compound & system & method & B-N distance (bond to the leaving group) [Å] \\
\hline
the second intermediate in the aqueous cleavage of the B-N bond of B(NH2)(OH)-NHB(NH2)2 (a cluster model of boron nitride) by water (helped by H3PO4) & 3 further explicit waters, etchant at 1 mol/L, associative path; at this point: adduct & B3LYP-D4/C-PCM & 1.520 \\